Within r2SCAN, the (100) face of S3Sr [P-421m, tetragonal] (top layer S, then SrS) is found to have an outward relaxation of surface S atoms relative to the slab center of 0.04 Å. The (010) face of Fe2La2S5 [Cmc21, orthorhombic] (top layer FeS2, then S) was studied in r2SCAN, where its outward relaxation of surface Fe atoms relative to the slab center equals -0.21 Å and its outward relaxation of surface S atoms relative to the slab center equals 0.04 Å. Within r2SCAN, the (110) face of Ga2MgO6Te [C2/c, monoclinic] (top layer O, then Ga and O) is found to have an outward relaxation of surface O atoms relative to the slab center of -0.16 Å. Within r2SCAN, the (110) face of F3In2 [C2/m, monoclinic] (top layer F, then In) is found to have an outward relaxation of surface F atoms relative to the slab center of -0.17 Å. Within r2SCAN+U, the (10-1) face of F4MnNa [P21/c, monoclinic] (top layer F, then F and NaMn) is found to have an outward relaxation of surface F atoms relative to the slab center of -0.01 Å. Within r2SCAN, the (110) face of CuSb2Ti5 [I4/mcm, tetragonal] (top layer half a layer of Ti2Sb2, then 2 Ti) is found to have an outward relaxation of surface Ti atoms relative to the slab center of -0.22 Å and an outward relaxation of surface Sb atoms relative to the slab center of 0.07 Å. The (100) face of AlO4V [C2221, orthorhombic] (top layer Al, then 2 O) was studied in r2SCAN, where its outward relaxation of surface Al atoms relative to the slab center equals -1.87 Å. Within r2SCAN, the (11-1) surface of GdO2 [C2/m] (ending in O over O and Gd) is found to have an outward relaxation of surface O atoms relative to the slab center of -0.14 Å. Within r2SCAN, the (01-18) surface of CaAg2(CO3)2 [R-3] (ending in O over AgO) is found to have an outward relaxation of surface O atoms relative to the slab center of -0.18 Å. Within r2SCAN+rVV10, the (001) face of PbSe [Cmcm, orthorhombic] (top layer PbSe, then PbSe) is found to have an outward relaxation of surface Pb atoms relative to the slab center of -0.14 Å and an outward relaxation of surface Se atoms relative to the slab center of -0.05 Å. The (110) face of AgAs3O8 [C2/m, monoclinic] (top layer half a layer of AgAs, then 2 O) was studied in r2SCAN, where its outward relaxation of surface As atoms relative to the slab center equals -0.21 Å and its outward relaxation of surface Ag atoms relative to the slab center equals -1.27 Å. The (11-1) face of Ag2O7P2 [C2/m, monoclinic] (top layer O, then O) was studied in r2SCAN, where its outward relaxation of surface O atoms relative to the slab center equals -0.65 Å. Within r2SCAN, the (010) face of Fe2Ni [Cmcm, orthorhombic] (top layer FeNi, then 2 Fe) is found to have an outward relaxation of surface Ni atoms relative to the slab center of -0.16 Å and an outward relaxation of surface Fe atoms relative to the slab center of 0.06 Å. The (010) surface of SnGe3Te4 [Pmn21] (ending in 2 Ge over SnTe4) was studied in r2SCAN+rVV10, where its outward relaxation of surface Ge atoms relative to the slab center equals -0.46 Å. The (100) face of BPd2 [Pnnm, orthorhombic] (top layer half a layer of Pd, then B, 2 Pd and B) was studied in r2SCAN, where its outward relaxation of surface Pd atoms relative to the slab center equals -0.21 Å. Within r2SCAN+rVV10, the (11-20) face of AsHgInSe [R3m, rhombohedral] (top layer AsHgInSe, then AsHgInSe) is found to have an outward relaxation of surface In atoms relative to the slab center of -0.52 Å, an outward relaxation of surface As atoms relative to the slab center of 0.31 Å, an outward relaxation of surface Se atoms relative to the slab center of 0.18 Å and an outward relaxation of surface Hg atoms relative to the slab center of -0.58 Å. The (100) face of AuBaGa [P213, cubic] (top layer Ga, then Ba) was studied in r2SCAN, where its outward relaxation of surface Ga atoms relative to the slab center equals -0.05 Å. The (110) face of ordered HgGe0.5Si0.5As2 [I-4, tetragonal] (top layer half a layer of HgGe, then As) was studied in r2SCAN+rVV10, where its outward relaxation of surface Ge atoms relative to the slab center equals -1.01 Å and its outward relaxation of surface Hg atoms relative to the slab center equals -0.85 Å. Within r2SCAN, the (001) surface of Nb12WO33 [C2] (ending in half a plane of O over O and Nb) is found to have an outward relaxation of surface O atoms relative to the slab center of 0.20 Å. The (110) face of Ag3Ca5 [I4/mcm, tetragonal] (top layer half a layer of Ca2Ag2, then 2 Ca) was studied in r2SCAN, where its outward relaxation of surface Ca atoms relative to the slab center equals 0.11 Å and its outward relaxation of surface Ag atoms relative to the slab center equals -0.43 Å. The (11-20) face of CuIrNi2Sc4 [R-3m, rhombohedral] (top layer CuIrNi2Sc4, then CuIrNi2Sc4) was studied in r2SCAN, where its outward relaxation of surface Sc atoms relative to the slab center equals 0.05 Å, its outward relaxation of surface Ni atoms relative to the slab center equals -0.29 Å, its outward relaxation of surface Ir atoms relative to the slab center equals -0.19 Å and its outward relaxation of surface Cu atoms relative to the slab center equals -0.19 Å. The (110) face of Ni2O8Te3 [C2/c, monoclinic] (top layer O, then Ni) was studied in r2SCAN+U, where its outward relaxation of surface O atoms relative to the slab center equals 0.02 Å. Within r2SCAN, the (10-10) surface of TiCrC [P-62m] (ending in Ti over C) is found to have an outward relaxation of surface Ti atoms relative to the slab center of -0.14 Å. The (001) face of KNaNbNdO5 [P4/nmm, tetragonal] (top layer half a layer of K, then O) was studied in r2SCAN, where its outward relaxation of surface K atoms relative to the slab center equals -0.40 Å.